transition-state theory on rev-vdW-DF2//r2SCAN+rVV10 run on amorphous HfO2 with 6.7 F per nm², reaction F* + Hf(NEtMe)4 → NEtMe* + HfF(NEtMe)3 (Hf(NEtMe)4 = tetrakis(ethylmethylamido)hafnium), 1.19 nm² cell, gas at 10 Pa (remark: this method missed its lab check on sticking probabilities; a higher saddle may lie on the way; crowded by its periodic images; one patch of a glass that a learned potential made; the product can fall back, so it assumes a further step that takes 1 s; the slab has a lower form) finished: log10 of net reaction events per site per second at 150 °C, disregarding competing reactions = 1.2, log10 of net reaction events per site per second at 250 °C, disregarding competing reactions = 4.0, log10 of net reaction events per site per second at 350 °C, disregarding competing reactions = 3.4, log10 of net reaction events per site per second at 450 °C, disregarding competing reactions = 1.9